First-principles data

r2SCAN+SOC gives a (10-10)-oriented surface of Hf2N3Sc (#164) (t_film = 11.0 Å) (remark: doubtful: it includes the strain energy of another functional's geometry) a surface energy of 3.06 J/m².

r2SCAN+D3(BJ) predicts that AlGa3Mg4S10 (#8) has a computed band gap of 1.95 eV.

r2SCAN+D3(BJ) predicts that a Bi atom occupying a Te lattice site (site 2 of 4) in MoSe2Te2W (#156) (1/12 substitution) has a lattice constant a of 3.403 Å, a lattice constant c of 27.31 Å, a mean distance from the doped site to its 3 nearest neighbours of 2.875 Å and a change in volume per atom of -0.213 %.

optB86b-vdW gives neutral Mg on the Rh site in CaMg4Rh (#51) (simulation box of 24 atoms) a density of states within about 0.4 eV of the Fermi level of 0.561 states/eV per atom.

HSE12s gives the (10-11) surface of NaMnCl3 (R-3) (21.6 Å film) a largest spin moment on one atom of 4.670 μB.

BEEF-vdW gives a Pd atom occupying a Pt lattice site in Ir3Pt (#123) (1/8 substitution) a substitution energy of 0.12 eV.

DFT (r2SCAN) gives neutral Hf on the Ag site in AgHf5Sn3 (#193) (36-atom supercell, referenced to the pure elements) a formation energy of 1.15 eV.

DFT-PBEsol gives a (110)-oriented surface of FeTi4Zn (#123) (t_film = 4.2 Å) a density of states within about 0.2 eV of the Fermi level of 1.163 states/eV per atom, a spin polarisation near the Fermi level of -0.08 % and a largest spin moment on one atom of 0.557 μB.

DFT (LDA) gives In substituting for Pd in Pd2B (Pnnm) (1 in 16) (remark: doubtful: it includes the strain energy of another functional's geometry) a substitution energy of 1.50 eV.

hybrid DFT (HSE06) gives a (010) film of Ru2Si (about 8 Å thick, with W for the outermost Ru) a work function of 4.68 eV.

hybrid DFT (HSE06) predicts that the neutral F vacancy in BiCsF6Hg (#149) (simulation box of 27 atoms) has a mean outward shift of the defect site's first shell of neighbours of -0.075 Å and a largest shift of a host atom of 0.963 Å.

TM gives CN4Sc5 (#87) a computed band gap of 0.00 eV.

GAM predicts that the neutral Zn vacancy in ordered Cd0.75Zn0.25S (#9) (simulation box of 32 atoms) (remark: doubtful: the moment doesn't fit the electron count, so bands are partly filled on this k-mesh) has a net spin moment of the cell of 1.843 μB and a largest spin moment on one atom of 0.252 μB.

BEEF-vdW predicts that neutral interstitial Al in ordered La7In0.5Al0.5 (#123) (simulation box of 32 atoms) has a density of states within about 0.4 eV of the Fermi level of 1.472 states/eV per atom.

DFT (r2SCAN) predicts that a neutral Li interstitial in BaGa4O8Sr (#162) (42-atom supercell, referenced to the pure elements) has a formation energy of 0.82 eV.

DFT (r2SCAN) predicts that AgGaMg6 (#69) has a density of states within about 0.4 eV of the Fermi level of 0.343 states/eV per atom.

r2SCAN+rVV10 gives a sheet of MnCoTe2 (P-4m2) (1 layer) (remark: doubtful) a spin polarisation near the Fermi level of 22.50 %.

hybrid DFT (HSE06) gives a (110)-oriented surface of AgGaInLa (#216) (t_film = 5.0 Å) (remark: doubtful: the gap is so narrow that the bands may be crossed or inverted) a computed smallest direct gap of 0.107 eV.

DFT (r2SCAN) gives YSc2PtGa3Ge2 (Amm2) a lattice constant a of 4.107 Å, a lattice constant b of 12.01 Å and a lattice constant c of 6.667 Å.

hybrid DFT (HSE06) predicts that a H atom occupying an O lattice site in scheelite-type GeHfO4 (1/16 substitution) has a computed widest gap near the Fermi level of 3.122 eV, a computed gap between filled and empty levels of 1.402 eV, a net spin moment of the cell of 1 μB and a largest spin moment on one atom of 0.178 μB.

DFT (r2SCAN) gives HgS4Te2Zn5 (#146) a lattice constant a of 6.989 Å and a lattice constant c of 19.93 Å.

DFT-PBEsol gives a (100)-oriented surface of BaCa4Sr8 (#87) (t_film = 22.1 Å) a surface energy of 0.47 J/m².

HSE12s gives a Ta atom occupying a Hf lattice site in HfSb2 (#129) (1/8 substitution) a density of states within about 0.4 eV of the Fermi level of 0.282 states/eV per atom.

optB88-vdW gives the (100) surface of Ca2B2SiO7 (P-421m) (3.5 Å film) an ionization potential of 6.18 eV.

r2SCAN+rVV10+SOC predicts that vacancy-ordered double perovskite Br6Cs2Hf has a volume of 34.6 Å³ per atom.

DFT (r2SCAN) gives FePdPt4 (#123) (remark: doubtful) a formation energy of -0.17 eV per atom.

EV93 gives a neutral Bi vacancy (6-fold site) in Li4Ba3Bi4 (C2/m) (33-atom cell) a density of states within about 0.4 eV of the Fermi level of 0.160 states/eV per atom.

rVV10 predicts that a sheet of SnZnS2 (P63mc) (4 layers) (remark: doubtful) has a work function of 3.46 eV.

PET-OMat-S (machine-learned potential) gives AgNi4S8 (#216) a volume of 17.7 Å³ per atom.

HISS gives the (110) surface of Cs2RbGaF6 (Fm-3m) (6.5 Å film) an ionization potential of 8.96 eV.

v2-sregTM gives NiRh3 (#221) (remark: doubtful) a mean Fermi velocity of 4.147 10⁵ m/s.

DFT (LDA) gives a (11-20)-oriented surface of Co2NiSi3 (#164) (t_film = 7.8 Å) (remark: doubtful: it includes the strain energy of another functional's geometry) a surface energy of 1.25 J/m².